Calculated properties

## Tl2Mo2O7 (thallium molybdenum oxide) (P-1)
r²SCAN+rVV10 results
density: 6.35 g/cm³
cohesive energy: 5.17 eV/atom

## Ca2RuH6 (calcium ruthenium hydride) (Fm-3m)
r2SCAN meta-GGA results
density: 3.36 g/cm³
energy above competing phases: -266 meV/atom
expt.: density = 3.32 g/cm³ (fluorite-type metal lattice)

## Na3ScBr6 (sodium scandium bromide) (P21/c)
r2SCAN meta-GGA results
density: 3.52 g/cm³
energy above competing phases: 15 meV/atom
cohesive energy: 3.38 eV/atom

## Ca3Rh2Cd4 intermetallic (P-62m)
r2SCAN meta-GGA results
density: 6.30 g/cm³
cohesive energy: 2.72 eV/atom
states at Fermi level: 0.456 per eV per atom

## Ba2IrH5 (barium iridium hydride) (Pmn21)
r²SCAN+rVV10 results
density: 6.06 g/cm³
energy above competing phases: 7 meV/atom
cohesive energy: 3.62 eV/atom

## K2PoF6 (P-31m)
DFT (PBEsol) results
density: 3.80 g/cm³

## NbOBr2 (Cm)
rev-vdW-DF2 results
density: 4.90 g/cm³

## SrHF (P4/nmm)
optB86b-vdW results
density: 3.63 g/cm³
energy above competing phases: 22 meV/atom

## ZnH2C4O6 (C2)
r2SCAN meta-GGA results
density: 2.42 g/cm³
energy above competing phases: 134 meV/atom
cohesive energy: 5.15 eV/atom

## Li4H3(OH) (R3m)
r²SCAN+rVV10 results
density: 1.13 g/cm³
energy above competing phases: 60 meV/atom
cohesive energy: 2.90 eV/atom

## HfZrO4 (Pm)
r2SCAN meta-GGA results
density: 8.19 g/cm³
energy above competing phases: 37 meV/atom
cohesive energy: 7.64 eV/atom

## BaHgO2 (barium mercury oxide) (P21212)
DFT (PBEsol) results
density: 7.64 g/cm³

## CsFe2P2 (cesium iron phosphide) (I4/mmm)
r²SCAN+rVV10 results
density: 4.73 g/cm³
energy above competing phases: -38 meV/atom
cohesive energy: 4.04 eV/atom
states at Fermi level: 0.38 per eV per atom

## AcThBiSb (actinium thorium bismuth antimonide) (R3m)
r²SCAN+rVV10 results
density: 9.14 g/cm³
energy above competing phases: 31 meV/atom
cohesive energy: 5.04 eV/atom
states at Fermi level: 0.49 per eV per atom

## AgLu2CuSe4 (Pmn21), no spin
r²SCAN+D4 results
density: 7.51 g/cm³

## TiNb2Re intermetallic (Fm-3m)
r2SCAN meta-GGA results
density: 10.50 g/cm³
cohesive energy: 6.48 eV/atom
states at Fermi level: 0.866 per eV per atom

## SrZnO2 (strontium zinc oxide) (Pnma)
r2SCAN meta-GGA results
density: 5.59 g/cm³
energy above competing phases: -16 meV/atom
cohesive energy: 4.56 eV/atom

## TlNbOF4 (Pbcm)
r²SCAN+rVV10 results
density: 5.89 g/cm³
energy above competing phases: -9 meV/atom
cohesive energy: 5.19 eV/atom

## Ba3Nb2O8 (R-3m)
r2SCAN meta-GGA results
density: 4.36 g/cm³
energy above competing phases: 460 meV/atom
cohesive energy: 5.93 eV/atom

## CrTiN2 (chromium titanium nitride) (R-3m)
r2SCAN meta-GGA results
density: 5.79 g/cm³
energy above competing phases: 29 meV/atom
cohesive energy: 5.81 eV/atom
states at Fermi level: 0.25 per eV per atom

## Na3AuPo2 (R-3c)
r²SCAN+rVV10 results
density: 5.84 g/cm³
energy above competing phases: 26 meV/atom
cohesive energy: 2.70 eV/atom

## NaAlGeO4 (P63)
r²SCAN+rVV10 results
density: 3.39 g/cm³
energy above competing phases: 28 meV/atom
cohesive energy: 5.35 eV/atom

## LiNiO2 (lithium nickel oxide) (P21/c)
r²SCAN+U results
density: 4.91 g/cm³
energy above competing phases: 25 meV/atom
expt.: LiNiO2 (rhombohedral CsCl2I type, R-3m): density = 4.81 g/cm³

## NaCa(BF4)3 (P312)
r²SCAN+rVV10 results
density: 1.89 g/cm³
cohesive energy: 5.24 eV/atom

## Ti2N2IBr (Pmmn)
r²SCAN+D4 results
density: 4.63 g/cm³
energy above competing phases: 7 meV/atom

## LuPdIn intermetallic (P-62m)
r2SCAN meta-GGA results
density: 10.58 g/cm³
energy above competing phases: -29 meV/atom
cohesive energy: 4.47 eV/atom
states at Fermi level: 0.70 per eV per atom

## LiAsTe2 (R-3m)
r²SCAN+rVV10 results
density: 5.54 g/cm³
energy above competing phases: 56 meV/atom
cohesive energy: 2.81 eV/atom

## GeSiO4 (I41md)
r2SCAN meta-GGA results
density: 5.34 g/cm³
energy above competing phases: 97 meV/atom
cohesive energy: 5.64 eV/atom

## TlBiTe2 (R-3m)
rev-vdW-DF2 results
density: 7.89 g/cm³
energy above competing phases: -38 meV/atom
expt.: density = 8.06 g/cm³ (rhombohedral, experimental density)

## AcC2 (actinium carbide) (I4/mmm)
r2SCAN meta-GGA results
density: 7.30 g/cm³
cohesive energy: 6.51 eV/atom
states at Fermi level: 0.32 per eV per atom

## ScIBr (C2/m), nonmagnetic calculation
r²SCAN+rVV10 results
density: 4.69 g/cm³
cohesive energy: 3.89 eV/atom
states at Fermi level: 0.83 per eV per atom

## Hg3Te2S (Imm2)
r²SCAN+rVV10 results
density: 7.82 g/cm³
energy above competing phases: 29 meV/atom
cohesive energy: 1.88 eV/atom
states at Fermi level: 0.01 per eV per atom